Calculated properties

Ca2RhAl3 (space group P63/mmc), (10-10) surface; r2SCAN meta-GGA; specific surface energy: 0.96 J/m²
LiLa2RuO6(011) slab (space group P21/c, monoclinic); r2SCAN meta-GGA; specific surface energy: 0.97 J/m²
Sc6Al2O(331) slab (space group Fm-3m, cubic); r2SCAN meta-GGA; specific surface energy: 1.43 J/m²
Sr7Pb3N2(110) slab (space group Cmmm, orthorhombic); r2SCAN meta-GGA; specific surface energy: 0.62 J/m²